First-principles data

Task: estimate the r2SCAN result for siderite (iron carbonate).
Answer: cohesion energy 5.58 eV atom⁻¹

Task: estimate the r2SCAN+rVV10 result for NiAs-type SnPt (P63/mmc).
Answer: cohesion energy 5.41 eV atom⁻¹

Task: estimate the RPA result for AsI3 (R-3) (on the r2SCAN+rVV10 structure).
Answer: cohesion energy 1.78 eV atom⁻¹
In experiments on AsI3 (R-3), the cohesive energy is 1.76 eV per atom (heats of formation).

Task: estimate the RPA result for orthorhombic CoB (cobalt monoboride) (Pnma) (using the r²SCAN-relaxed structure).
Answer: cohesion energy 5.18 eV atom⁻¹

Q: What does r2SCAN give for perovskite cesium calcium chloride?
A: The cohesion energy is 3.95 eV atom⁻¹.

Task: estimate the r2SCAN result for CaC2-type barium peroxide.
Answer: cohesion energy 4.66 eV atom⁻¹

Task: estimate the r2SCAN result for InTi2C MAX phase.
Answer: cohesion energy 5.64 eV atom⁻¹

Q: What does r2SCAN give for rhombohedral SrNa2GeS4 (R3c)?
A: The cohesion energy is 3.84 eV atom⁻¹.

Q: What does r2SCAN give for HfRh3 (Pm-3m)?
A: The cohesion energy is 6.45 eV atom⁻¹.

Q: What does r2SCAN+rVV10 give for monoclinic lanthanum phosphate?
A: The cohesion energy is 6.55 eV atom⁻¹.

Q: What does r2SCAN give for orthorhombic calcium zirconate?
A: The cohesion energy is 6.84 eV atom⁻¹.

Q: What does r2SCAN give for tetragonal barium molybdate?
A: The cohesion energy is 5.93 eV atom⁻¹.

Q: What does r2SCAN give for LiF (lithium fluoride)?
A: The cohesion energy is 4.40 eV atom⁻¹.
As measured, LiF (Fm-3m) has a cohesive energy of 850 kJ/mol, or 4.4 eV per atom.

Q: What does r2SCAN give for rhombohedral Zn2GeO4 (zinc germanate) (R-3)?
A: The cohesion energy is 4.31 eV atom⁻¹.

Task: estimate the r2SCAN+rVV10 result for diamond cubic tin.
Answer: cohesion energy 3.47 eV atom⁻¹
In the lab, it shows a cohesive energy of 72.2 kcal/mol (gray tin).

Q: What does r2SCAN+rVV10 give for RbTi2(PO4)3 (R-3c)?
A: The cohesion energy is 5.91 eV atom⁻¹.

Q: What does r2SCAN give for C15 TaV2 (Fd-3m)?
A: The cohesion energy is 5.85 eV atom⁻¹.

Task: estimate the r2SCAN result for β-germanium telluride.
Answer: cohesion energy 3.07 eV atom⁻¹
Experimentally, GeTe (R3m) has a cohesive energy of 589 kJ/mol (heats of formation).

Task: estimate the RPA result for MnP-type palladium monogermanide (Pnma) (using the r²SCAN-relaxed structure).
Answer: cohesion energy 4.15 eV atom⁻¹

Task: estimate the RPA result for 3R-zirconium dichloride (R3m) (cell and ions relaxed in r2SCAN+rVV10).
Answer: cohesion energy 4.63 eV atom⁻¹

Task: estimate the r2SCAN result for hcp Sc (P63/mmc).
Answer: cohesion energy 4.02 eV atom⁻¹
Experiment gives it a cohesive energy of 381 kJ/mol (sublimation enthalpy).

Q: What does r2SCAN give for Tl3VS4 (I-43m)?
A: The cohesion energy is 3.58 eV atom⁻¹.

Q: What does r2SCAN give for orthorhombic palladium disulfide?
A: The cohesion energy is 3.66 eV atom⁻¹.

Task: estimate the r2SCAN result for monoclinic HgSb4S8 (C2/c).
Answer: cohesion energy 2.90 eV atom⁻¹